DFT results

| Compound | Case | Functional | Remark | Arrhenius activation energy of molecular desorption (250 °C) [eV] | Log10 of the rate constant of molecular desorption in s⁻¹ (150 °C) | Log10 of the rate constant of molecular desorption in s⁻¹ (250 °C) | Log10 of the rate constant of molecular desorption in s⁻¹ (350 °C) | Log10 of the rate constant of molecular desorption in s⁻¹ (450 °C) |
|---|---|---|---|---|---|---|---|---|
| aminated monoclinic HfO2(001), with 3.8 bridging NH2 and 3.8 bridging OH per nm² | bis(ethylcyclopentadienyl)ruthenium adsorbed, 1.06 nm² cell | transition-state theory on rev-vdW-DF2//r²SCAN+rVV10 | not checked against measurements; crowded by its periodic images; the slab has a lower form | 0.71 | 9.4 | 11.1 | 12.1 | 12.9 |